Computed values

formula  case  functional  remark  result
amorphous oxide with a metal composition of In:Ga:Zn = 4:1:1  Ga atom (bonded to 4 O; 2.37 Å from the defect) at interstitial H (charge -1; as a hydroxyl; nearest metals Ga at 2.4 Å, In at 2.6 Å, In at 2.7 Å, In at 2.8 Å and In at 3.2 Å)  LAK on r2SCAN geometries  such values missed their lab check; a learned potential made the glass; metals trap two of the electrons, and in HSE06 such forms are almost never as stable as charge +1; includes a lasting rearrangement of the glass; the sign means little, as η is near 1  quadrupole coupling C_Q of ⁷¹Ga -18.3 MHz
Si₃N₄(0001) (β phase, NH₂: 6.0 nm⁻², NH: 6.0 nm⁻²)  S atom (in CH3O3S, which has no bond to the surface; bonded to 3 O and C; accepting an H bond from N) of reacted MeSO3H (split into CH3O3S (with no bond to the surface) and H (on N)), surface coverage 0.67 nm⁻²  PBEsol ΔSCF on r2SCAN+rVV10 geometries  not checked against measurements; other products may be lower  core-level S 2p3/2 binding-energy shift (relative to S bonded to 3 O and C in gaseous MeSO3H) -3.09 eV
amorphous InGaZnO₄ generated with a cooling rate of 3 K/ps  O atom (bonded to 3 In; 3.92 Å from the defect) at an O vacancy holding one H (charge -1; as H on metal; the missing O was bonded to 2 In and 1 Ga; nearest metals Ga at 1.7 Å, In at 1.8 Å, In at 2.2 Å, Ga at 3.3 Å and Zn at 3.5 Å)  LAK on r2SCAN geometries  such values missed their lab check; a learned potential made the glass; it may ionize in a larger cell; metals trap two of the electrons, and in HSE06 such forms are almost never as stable as charge +1  quadrupole coupling C_Q of ¹⁷O 3.76 MHz
Si dangling bond (backed by three Si) with added H near the interface of SiO2 on Si(001) (model 3)  0.9 Å from interface 2 on the Si side  HISS  one site in one model; shallow levels aren't counted; a lower structure may be missing  stable charge across the gap of Si 0.00 e
single Ni atom on free-standing 1L 1H-MoS₂ with one S vacancy in the upper face at ε = +6% (biaxial tension)  landing site for approach from below  r2SCAN+rVV10  -  Bader charge of Ni 0.26 e; Hirshfeld moment of Ni 0.08 μB; net spin moment 2 μB; shortest Ni-S distance 2.08 Å; shortest Ni-Mo distance 2.58 Å
amorphous In-Ga-Zn oxide (In:Ga:Zn = 1:4:1)  O atom (bonded to 3 Ga; 2.97 Å from the defect) at interstitial H (charge +1; as a hydroxyl; nearest metals Ga at 2.4 Å, Ga at 2.6 Å, In at 2.6 Å, Ga at 2.8 Å and Ga at 2.9 Å)  LAK on r2SCAN geometries  such values missed their lab check; a learned potential made the glass; includes a lasting rearrangement of the glass  quadrupole coupling C_Q of ¹⁷O 4.52 MHz
gas-phase negative ion formation via e⁻ + SO₂Br₂ → SOBr₂ + O⁻  -  r2SCAN-D4//ωB97X-D3(BJ)  not checked against measurements  thermochemical threshold energy at 0 K 2.54 eV
adlayer of Me-amd on Sc/Si-terminated ScSi(010) (axes c < a < b)  1.16 nm² cell, Me-amd: N,N'-dimethylacetamidinate  rev-vdW-DF2  -  work function (0.9 per nm²) 2.52 eV; mean Bader charge per adsorbate (0.9 per nm²) -0.76 e; work function (1.7 per nm²) 2.27 eV; mean Bader charge per adsorbate (1.7 per nm²) -0.76 e; work function (2.6 per nm²) 2.11 eV; mean Bader charge per adsorbate (2.6 per nm²) -0.76 e
gaseous In(acac)3  name: tris(acetylacetonato)indium  ωB97X-D3(BJ)  -  zero-point energy 9.255 eV
layer of adsorbed C2H5C5H4 on a Ru(10-15) slab  lateral cell area: 1.35 nm²  rev-vdW-DF2  a forced packing, past saturation  work function (3.7 per nm²) 3.67 eV; mean Bader charge per adsorbate (3.7 per nm²) -0.38 e; work function (4.4 per nm²) 3.73 eV; mean Bader charge per adsorbate (4.4 per nm²) -0.45 e
solid Hf(C14H18Si2)(NEt2)2 (C14H18Si2 has SMILES C[Si]1(C)c2ccc[c-]2[Si](C)(C)c2ccc[c-]21)  molecular solid, P21/c, 4 f.u. per primitive cell, assumed isostructural with the zirconium analogue  r2SCAN+rVV10//rev-vdW-DF2  the same calculation in rev-vdW-DF2 missed its lab check on differences between like compounds  static sublimation energy (no vibrations) 149.6 kJ/mol; sublimation enthalpy at 298 K (estimated as the static energy minus 2RT) 144.6 kJ/mol
clean (110) surface of RuAl  surface Ru atom (bonded to 8 Al and 6 Ru; 2.1 Å below the surface's top heavy atom; one of 8 alike)  RPBE ΔSCF on r2SCAN+rVV10 geometries  its lab check passed, but had no case like this  core-level Ru 3d5/2 binding-energy shift (relative to the substrate's own line) 0.14 eV